| Compound | Symmetry | Case | Functional | Remark | Result |
|---|---|---|---|---|---|
| Cd2Zn2S3Se | P3m1 | - | PBE | - | elastic-constant Debye temperature T_D 251.5 K |
| TiTaWN3 | Pm | - | PBEsol | - | atomic volume 10.0 Å^3/atom |
| SnSiO4 | Pmn21 | +1% biaxial strain in the (001) plane, other dimensions held | PBE+D3 | - | direction-averaged hole mass m_h (harmonic mean) 1.695 m_e |
| FeSe | Cmme | +3% uniaxial strain along [010] | rev-vdW-DF2 | - | first-shell Fe bond distance (max.) 2.667 angstrom; average transverse strain -0.629 % |
| MgCr2S4 | Fd-3m | - | LDA | - | atomic volume 17.8 Å^3/atom |
| Mg2Zn2OF6 | Pmmn | - | SevenNet-l3i5 (machine-learned potential) | without LO-TO splitting | maximum zone-center phonon frequency (no LO-TO splitting) 581 1/cm |
| ZrSiGe | F222 | on the lattice of TiSiGe | PBE | - | density of states N(E) averaged over approximately E_F ± 0.2 eV 0.305 states/eV per atom |
| BaSrTa2O6 | Amm2 | - | PBEsol | - | density of states N(E) averaged over approximately E_F ± 0.2 eV 0.245 states/eV per atom |
| Ta5MoC6 | P-3m1 | - | PBE | - | ΔE_f -0.53 eV atom⁻¹ |
| BaAg2Se2 | I4/mmm | +2% biaxial strain in the (001) plane | WC | - | calculated band-gap energy 0.24 eV |
| MgZnO2 | P3m1 | +3% biaxial strain in the (11-20) plane | PBEsol | - | atomic volume 12.2 Å^3/atom |
| Ge3Si3N8 | C2 | - | PBEsol | - | minimum first-shell coordination distance d_min of N 1.733 angstrom; first-shell N bond distance (max.) 1.864 angstrom |